Computed values

Formula, Case, Functional, Remark, Result
SiH4 adsorbed on Si-terminated IrSi(011) (b < a < c) precovered with 7.6 Si nm⁻², 1.57 nm² cell, rev-vdW-DF2, this method missed its lab check on clean surfaces, Ead (negative = bound) -0.31 eV
"SiMe3(NMe2) adsorbed on Ge(111), with one H on each top Ge atom", "coverage 0.80 per nm², intact", r²SCAN+rVV10, not checked against measurements, "energy of adsorption, negative when adsorption is favorable -0.41 eV"
"PH3 adsorbed on AlN(0001), F-terminated at θ = 3/4 with respect to top Al", "coverage 1.00 per nm², intact", r²SCAN+rVV10, not checked against measurements; the slab has an unscreened polarization field; a bond of the surface opens, "energy of adsorption, negative when adsorption is favorable -1.84 eV"
TaF4* on Si-terminated TaSi2(10-12) precovered with 15.7 Si*/nm², 1.53 nm² cell, RPBE//rev-vdW-DF2, the same calculation in rev-vdW-DF2 missed its lab check on clean surfaces; the surface itself rearranges; the layer rearranges into a lower form than its reference; the layer is metastable, Ead (negative = bound) -1.18 eV
Si3H8 adsorbed on Si-terminated NbSi2(10-12) precovered with 6.5 Br per nm², 1.53 nm² cell, optB88-vdW//rev-vdW-DF2, the same calculation in rev-vdW-DF2 missed its lab check on clean surfaces; the surface itself rearranges; an adsorbed state may be short-lived, Ead (negative = bound) -0.58 eV
AlFI2 adsorbed on Al-terminated Ni2Al3(10-11), -, optB88-vdW//rev-vdW-DF2, the same calculation in rev-vdW-DF2 missed its lab check, "Ead (negative = bound) -2.87 eV; formation energy referenced to solid Al and gas-phase HF, HI and H2 -6.18 eV"
C2H4 adsorbed at the bare (110) facet of GaAs, "coverage 0.74 per nm², intact", rev-vdW-DF2//r²SCAN+rVV10, the same calculation in r2SCAN+rVV10 missed its lab check, "energy of adsorption, negative when adsorption is favorable -0.38 eV"
RuCp2 adsorbed on bare amorphous Al2O3, "coverage 0.90 per nm², intact", HSE06-D3//r²SCAN+rVV10, "not checked against measurements; one small patch, and a learned potential made the glass; a bond of the surface opens", "energy of adsorption, negative when adsorption is favorable -1.25 eV"
Si2H6(ads) on Mo(110) precovered with cyclopentadienyl (Cp) groups at 2.3 per nm², 1.75 nm² cell, RPBE//rev-vdW-DF2, the same calculation in rev-vdW-DF2 missed its lab check on clean surfaces; an adsorbed state may be short-lived; it may split as it lands, Ead (negative = bound) 0.34 eV
SiMe3(NHSiMe3) adsorbed on bare GaN(10-10), "coverage 0.55 per nm², intact", ωB97M-V//r²SCAN+rVV10, "not checked against measurements; at best metastable, as a reacted form is lower in r2SCAN+rVV10", "energy of adsorption, negative when adsorption is favorable -1.76 eV"
adsorbed SiHCl3 on the Ni/Si-terminated (111) surface of NiSi at a cyclopentadienyl precoverage of 1.9 nm⁻², 1.54 nm² cell, r²SCAN+rVV10//rev-vdW-DF2, the same calculation in rev-vdW-DF2 missed its lab check on clean surfaces, Ead (negative = bound) -0.49 eV
NO adsorbed on Al/Ru-terminated RuAl(110), -, RPBE//rev-vdW-DF2, the same calculation in rev-vdW-DF2 missed its lab check, "Ead (negative = bound) -2.42 eV; reaction energy to form it from the gases NH3, H2O and H2 1.68 eV"
"CoCp2 adsorbed on hydroxylated bixbyite Y2O3(111), with 3.1 bridging OH per nm²", "coverage 0.52 per nm², intact", HSE06-D3//r²SCAN+rVV10, not checked against measurements, "energy of adsorption, negative when adsorption is favorable -1.13 eV"
"trisilylamine adsorbed on hydroxylated monoclinic HfO2(-111), with 2.3 terminal OH, 2.3 bridging OH and 2.3 H2O per nm²", "coverage 0.76 per nm², intact", RPBE-D3//r²SCAN+rVV10, not checked against measurements, "energy of adsorption, negative when adsorption is favorable -0.32 eV"
SiH3Cl on Co/Si-terminated CoSi(100) with preadsorbed acac (2.6 nm⁻²), "1.56 nm² cell, acac: acetylacetonate", r²SCAN+rVV10//rev-vdW-DF2, the same calculation in rev-vdW-DF2 missed its lab check on clean surfaces; the slab's lower magnetic state isn't used, Ead (negative = bound) -0.70 eV
adsorbed PF3 on Rh(111) with preadsorbed P at 6.0 atoms/nm², 1.01 nm² cell, rev-vdW-DF2, this method missed its lab check on clean surfaces, Ead (negative = bound) -1.62 eV; shift in adsorption energy vs. the clean surface (positive if weaker) 0.19 eV
adsorbed CH3OH on Ru(10-15) with preadsorbed O at 8.9 atoms/nm², 1.35 nm² cell, r²SCAN+rVV10//rev-vdW-DF2, the same calculation in rev-vdW-DF2 missed its lab check on clean surfaces; the search may have missed a lower arrangement of the layer, Ead (negative = bound) -1.30 eV; shift in adsorption energy vs. the clean surface (positive if weaker) -0.11 eV
MoO2Br2 adsorbate on tetragonal MoSi2(112) (Si termination) precovered with CH3 at 6.5 nm⁻², 1.24 nm² cell, rev-vdW-DF2, "this method missed its lab check on clean surfaces; the surface itself rearranges; the layer rearranges into a higher form than its reference, and a lower one may exist; it may split as it lands; the layer has a lower arrangement that the search missed; may include a further rebuilding of the surface", Ead (negative = bound) -1.50 eV
atomic N adsorbed on α-cristobalite SiO2(101) with 4.9 NH2 per nm², coverage 0.61 per nm², ωB97M-V//r²SCAN+rVV10, "not checked against measurements; the surface is metastable, as it has a lower form; at best metastable, as a reacted form is lower in r2SCAN+rVV10", "energy of adsorption, negative when adsorption is favorable -0.18 eV; adsorption energy E_ads, with ½ E(N2) as the adsorbate reference 4.83 eV"
"H2/wurtzite ZnO(10-10) adsorption system, fluorinated surface with 11.9 fluorine atoms/nm²", "coverage 0.75 per nm², intact", ωB97M-V//r²SCAN+rVV10, "not checked against measurements; the surface is metastable, as it has a lower form", "energy of adsorption, negative when adsorption is favorable -0.10 eV"
adsorbed SiH3CH3 on the Si-terminated (111) surface of C54-phase TiSi2 at a CH3CH(CH3)O precoverage of 4.4 nm⁻², 1.36 nm² cell, r²SCAN+rVV10//rev-vdW-DF2, the same calculation in rev-vdW-DF2 missed its lab check on clean surfaces; the surface itself rearranges; the layer rearranges into a lower form than its reference; an adsorbed state may be short-lived; the search may have missed a lower arrangement of the layer, Ead (negative = bound) -0.19 eV
AlH3(N(CH3)3) adsorbed on Al/Sc-terminated Al3Sc(111) precovered with 3.4 N(CH3)2 per nm², 1.16 nm² cell, RPBE//rev-vdW-DF2, "the same calculation in rev-vdW-DF2 missed its lab check on clean surfaces; the layer rearranges into a higher form than its reference, and a lower one may exist; an adsorbed state may be short-lived", Ead (negative = bound) 1.05 eV
"Ru/Si-terminated CsCl-type RuSi(110) precovered with 12.3 O per nm², with SiH2I2 adsorbed", 0.97 nm² cell, r²SCAN+rVV10//rev-vdW-DF2, the same calculation in rev-vdW-DF2 missed its lab check on clean surfaces; the surface itself rearranges; the layer rearranges into a lower form than its reference; it may split as it lands; the search may have missed a lower arrangement of the layer; may include a further rebuilding of the surface, Ead (negative = bound) -0.67 eV
TiCl4 adsorbed on Al-terminated γ-TiAl(110) precovered with 6.6 C2H5 per nm², 1.37 nm² cell, optB88-vdW//rev-vdW-DF2, the same calculation in rev-vdW-DF2 missed its lab check on clean surfaces; the surface itself rearranges; the program warned about an electronic state; an adsorbed state may be short-lived; may include a further rebuilding of the surface, Ead (negative = bound) -0.74 eV